Computed values

Cu2PSe4 (space group I-42m)
functional: SevenNet-l3i5 (machine-learned potential)
remark: without LO-TO splitting
top zone-centre optical mode: 368 cm^-1

LaPSe (space group Pnma, orthorhombic)
functional: r²SCAN
formation energy: -1.7 eV per atom

BaCu2O2 (space group I41/amd), Cs substituting for Ba, 1 in 6
functional: PBEsol
remark: doubtful: it relaxed to a cell whose proportions differ from the given one's by over 8%
net μ$_{spin}$ per cell: 0.647 μ_B
largest atomic spin magnetic moment: 0.080 μ_B

La2Cu2O5 (space group Pbam), (010) surface, 5.2 Å film
functional: PBEsol
mean density of states in a window of roughly ±0.2 eV centred on E$_{F}$: 0.326 states/eV per atom